Calculated properties

According to RPBE ΔSCF on r2SCAN+rVV10 geometries, a C atom (bonded to 3 H and N; one of 2 alike) of intact adsorbed HNMe2 on uncovered (0001) face of ruthenium (0.99 nm⁻² coverage) (remark: its lab check passed, but had no case like this) has a BE(C 1s) relative to the Fermi edge with single-line experimental calibration of 285.55 eV.

According to harmonic transition-state theory on r2SCAN+rVV10//rev-vdW-DF2, bromine transfer from adsorbed SiBrCH3 to the Si-terminated TiSi(210) surface (b < c < a setting) to form adsorbed SiCH3 (remark: the same calculation in rev-vdW-DF2 missed its lab check on barriers) has a log10 of the forward rate coefficient in s⁻¹ at 200 °C of 9.9, a log10 of the forward rate coefficient in s⁻¹ at 300 °C of 10.3, a log10 of the forward rate coefficient in s⁻¹ at 400 °C of 10.6 and a log10 of the backward rate constant in site⁻¹ s⁻¹ at 300 °C and unit coverages of 12.1.

At the r2SCAN+rVV10 level, rutile TiO2 with 2 Al for Ti and 1 O vacancy in 8 formula units (lowest arrangement found, (001) film at -1% biaxial strain, space group Cm, the ideal rutile cell's axes a ≤ b) (remark: this method missed its lab check; r2SCAN+rVV10 missed a lab check of how strain shifts anatase's soft mode; undoped rutile TiO2 comes out much too soft) shows a soft-mode frequency (E ∥ a) of 278 1/cm, a wavenumber of the soft transverse optical phonon polarised along b of 278 1/cm, a soft-mode frequency (E ∥ c) of 126 1/cm, a proportion of the ionic dielectric response along a arising from the soft phonon of 0.14, a proportion of the ionic dielectric response along b arising from the soft phonon of 0.14 and a Δε_soft/ε_ion along c of 0.14.

According to GGA-PBEsol, polar orthorhombic (Pca21) Hf0.5Zr0.5O2 with Ga on 6.25% of the cation sites and compensating vacancies on 1.56% of the O sites ((001) film with εxx = εyy = -3% in the film plane, one quasirandom Hf15Zr15Ga2O63 supercell, monodomain, index 1 for the long axis, index 3 for the polarization direction relative to fluorite) (remark: not checked against measurements; functionals disagree widely) has a 33 component of the piezoelectric stress tensor e of 0.13 C m⁻².

At the HSE06-D3(BJ)//r2SCAN+rVV10 level, the reaction Ru(EtCp)* + H2 → RuH* + EtCpH on amorphous TiO2 slab with a surface OH density of 4.1 nm⁻² after a single ligand exchange between Ru(EtCp)2 and O-H* giving O-Ru(EtCp)* and HEtCp (simulation cell cross-section 1.46 nm²) (remark: not checked against measurements; a lower path may exist; one patch of a glass that a learned potential made; the saddle may be that of another motion) shows an apparent activation energy relative to the separated reactants of 3.66 eV.

According to RPBE ΔSCF on r2SCAN+rVV10 geometries, a Hf atom (in Cl3Hf; bonded to 3 Cl, and to 4 W of the surface) of the adsorbed product of the step HfCl4 → HfCl3* + Cl* on uncovered (110) face of tungsten (0.88 nm⁻² coverage) (remark: not checked against measurements; the product may have lower forms; less sure for a transition metal in a compound) has a XPS chemical shift of Hf 4f7/2 vs. Hf bonded to 4 Cl in HfCl4(g) (adsorbate-free surface work function added) of -3.92 eV.

At the ωB97M-V//ωB97X-D3(BJ) level, gaseous Ir(EtCp) (name: (ethylcyclopentadienyl)iridium) (remark: not checked against measurements) shows a first vertical ionization energy of 6.35 eV, an adiabatic ionisation potential (AIP) of 6.19 eV, a vertical electron affinity of 0.93 eV, an electron affinity (adiabatic) of 1.07 eV and a vertical photodetachment energy of the anion of 1.11 eV.

According to RPBE//rev-vdW-DF2, Mo(C6H6)(NH3)* decomposition to Mo(C6H6)(NH2)* + H* over Mo/N-terminated β-Mo2N(001) (remark: this method puts whole depositions too far uphill; close to its periodic image, so may depend on the cell's size) has a ΔE_rxn (species adsorbed separately) of -1.00 eV.

At the r2SCAN+rVV10 level, oxygen vacancy near the a-HfO2/a-In3GaZn2O8 interface (1.2 Å into the amorphous In3GaZn2O8 from interface 1, total charge 0, reaction: the O vacancy + H2 → 2 H on its cations) (remark: one path at one site in one model; not checked against measurements) shows an energy of the initial state with respect to the neutral site plus free H2 of 0.18 eV, a ΔETS vs. neutral site + H2(g) of 1.36 eV and a final-state energy on the reaction path, measured from the unreacted neutral site and isolated H2 of -0.19 eV.

At the r2SCAN ΔSCF on r2SCAN+rVV10 geometries level, a surface O atom (bonded to Ga, and to B of the adsorbate; 0.5 Å above the adsorbate-free surface's top heavy atom) beside reacted BCl3 (split into BCl2 (on O and Zn) and Cl (on Ga)) on bare amorphous InGaZnO4 substrate (0.86 nm⁻² coverage) (remark: its lab check passed, but had no case like this; one small patch, and a learned potential made the glass; other products may be lower) shows an O 1s core-electron binding energy (CEBE) from the adsorbate-free substrate's vacuum level on a scale anchored to one measured line of 537.78 eV, a binding energy offset of the oxygen 1s photoemission peak from the substrate's own peak of 1.74 eV, an initial-state contribution to the substrate-referenced oxygen 1s binding-energy shift of 0.58 eV and an O 1s core-level shift from the substrate line (final-state part only) of 1.16 eV.

At the optB88-vdW//rev-vdW-DF2 level, the surface reaction NH* + O* → OH* + N* on the Al/Co-terminated CoAl(110) surface (remark: not checked against measurements) shows a ΔE_rxn (species adsorbed separately) of 0.56 eV.

According to LAK on r2SCAN geometries, an O atom (bonded to 2 In and 1 Zn; 3.40 Å from the defect) at an O vacancy holding one H (charge +1; as H on metal; the missing O was bonded to 1 In, 1 Ga and 2 Zn; nearest metals Ga at 1.8 Å, Zn at 2.0 Å, In at 2.1 Å, Zn at 2.7 Å and Zn at 3.0 Å) in amorphous InGaZnO_x (In/Ga/Zn molar ratio 5/1/6) (remark: such values missed their lab check; a learned potential made the glass) has a ¹⁷O quadrupolar coupling constant C_Q of 4.75 MHz.

At the a collision-limit estimate on ωB97M-V//PBE0-D3(BJ) level, the gas-phase reaction [AlMe2(NEt2)]2 → 2 AlMe2(NEt2) (remark: not checked against measurements) shows an upper-limit estimate of log10(k∞ / s⁻¹) at T = 200 °C of -3.8, an upper-limit estimate of log10(k∞ / s⁻¹) at T = 300 °C of 0.5 and an upper-limit estimate of log10(k∞ / s⁻¹) at T = 400 °C of 3.4.

At the CCSD(T)//ωB97X-D3(BJ) level, gas-phase Rh(CO)2⁺ production via e⁻ + Rh(CO)3 → Rh(CO)2⁺ + CO + 2e⁻ (remark: not checked against measurements; a ground state's spin is unsure) shows a thermochemical threshold at 0 K of 9.14 eV.

At the transition-state theory on HSE06-D3(BJ)//r2SCAN+rVV10 level, WCl5 adsorbed on a full inhibitor layer of (dimethylamino)trimethylsilane (bound by SiMe3(NMe2) + H* → SiC3H9* + C2H7N; 2.7 per nm²), less one molecule per cell, on amorphous Al2O3 surface bearing 7.2 OH groups per nm² (simulation cell cross-section 1.11 nm²) (remark: not checked against measurements; one patch of a glass that a learned potential made; the slab has a lower form; with estimated vibrations) shows an Arrhenius activation energy Ea,des for desorption of the intact molecule, T = 400 °C of 1.60 eV, a base-10 logarithm of the rate constant for desorption of the intact molecule in s⁻¹ at 250 °C of 2.7, a base-10 logarithm of the rate constant for desorption of the intact molecule in s⁻¹ at 400 °C of 6.1 and a base-10 logarithm of the rate constant for desorption of the intact molecule in s⁻¹ at 550 °C of 8.3.

According to r²SCAN, Ca-doped monoclinic Hf0.5Zr0.5O2 (P21/c) with Ca on 3.12% of cation sites and charge-compensating vacancies on 1.56% of O sites (epitaxial constraint: polar phase (001), biaxial strain +2%, orientation of lowest energy for this phase, 1 SQS, Zr16Hf15CaO63) (remark: not checked against measurements) has a pseudocubic lattice parameter, shortest axis of 5.157 angstrom, an intermediate edge length of the pseudocubic cell of 5.159 angstrom and a largest of the three pseudocubic cell lengths of 5.374 angstrom.

According to r2SCAN-D4//ωB97X-D3(BJ), the gas-phase dissociative ionization e⁻ + MoO2Cl(NMe2) → MoOCl(NMe2) + O⁺ + 2 e⁻ (remark: not checked against measurements; a ground state's spin is unsure) has a thermochemical threshold at 0 K of 20.53 eV.

According to rev-vdW-DF2, H atom transfer from adsorbed C2H5 to the Al-terminated θ-CuAl2(001) surface, leaving C2H4* (remark: not checked against measurements) has a ΔE_rxn (species adsorbed separately) of 0.22 eV.

At the optB88-vdW//r2SCAN+rVV10 level, the reaction MoOF4 → MoOF3* + F* (opening one of the surface's Si-O bonds) on SiOCH model surface of methylated a-SiO2 (2.8 Si-CH3/nm², 1.4 OH/nm²) (simulation cell cross-section 1.45 nm²) (remark: not checked against measurements; one patch of a glass that a learned potential made; the slab may have a lower form) shows an energy of the adsorbed products relative to the separated reactants of -0.11 eV.

At the B2GP-PLYP-D3(BJ)//ωB97X-D3(BJ) level, gaseous RuF(CO) (name: carbonylfluororuthenium) (remark: not checked against measurements; a ground state's spin is unsure) shows an adiabatic ionisation potential (AIP) of 8.86 eV.

According to r2SCAN+rVV10, Ti single atom on suspended monolayer h-BN containing a four-atom vacancy cluster (B + 3 nearest neighbours) (remark: this method missed its lab check) has an E_sheet + E_free atom − E_sheet+atom at the most stable site of 2.74 eV, a most favourable site energy per Ti atom relative to bulk Ti of 2.14 eV and an energy of the most strongly bound site measured from the adatom state on the pristine sheet of -1.90 eV.

At the GGA-PBEsol level, polar orthorhombic (Pca21) Hf0.5Zr0.5O2 with Al on 6.25% of the cation sites and compensating vacancies on 1.56% of the O sites ((001) film at 0% biaxial strain, one quasi-random Hf15Zr15Al2O63 cell) (remark: not checked against measurements) shows a mean static dielectric constant at fixed strain of 26.8, an out-of-plane static dielectric constant at fixed strain of 31.4, a mean high-frequency relative permittivity of 5.21, an ε11^S (static, a = long axis) of 21.7, a static dielectric constant along b at fixed strain of 27.2 and a static dielectric constant along the polar c axis at fixed strain of 31.4.

At the GGA-PBEsol level, the Σ3 (111)[1-10] symmetric tilt CSL boundary in CsCl-type RuAl with Al substituted by Cl (1 solute atom per 0.62 nm²) (remark: not checked against measurements) shows a minimum segregation energy over all sites, relative to a substitutional site in bulk RuAl (negative if bound) of -0.96 eV.

According to HSE06 + a hydrogenic model with r2SCAN's band mass, interstitial copper (Cu_i) in 3R-molybdenum disulfide (remark: a lower state may be missing; less sure for a partly filled d or f shell; this method missed its lab check) has a charge-state transition level (+/0) referenced to the VBM of 1.26 eV and a charge-state transition level (+/0) under the CBM of 0.08 eV.